DFT results

[transition-state theory on RPBE with r2SCAN+rVV10's prefactor] a single Ti adatom at an A step (with a square microfacet) of Ir(111) (remark: the same calculation in r2SCAN+rVV10 missed its lab check on barriers): rate per path of descending the step by a hop (25 °C) = 7.0 s⁻¹, rate per path of descending the step by a hop (100 °C) = 1600 s⁻¹, rate per path of descending the step by a hop (250 °C) = 750000 s⁻¹, rate per path of descending the step by a hop (400 °C) = 2.3e+07 s⁻¹
[r²SCAN] a-In-Zn-O (cation ratio In:Zn = 2:1), O atom (bonded to 3 In; 2.74 Å from the defect) at interstitial H (charge -1; as H on metal; nearest metals Zn at 1.6 Å, Zn at 1.8 Å, Zn at 2.9 Å, In at 2.9 Å and In at 3.1 Å) (remark: not checked against measurements; a learned potential made the glass; usually not the lowest form at this charge; without the cell's charged background, about 0.2 eV higher per unit of positive charge; with the core hole its sign may differ): initial-state O 1s binding-energy shift (relative to its element's mean in the defect-free film) = -0.35 eV, initial-state O 1s binding-energy shift (relative to the same atom without the defect) = 0.04 eV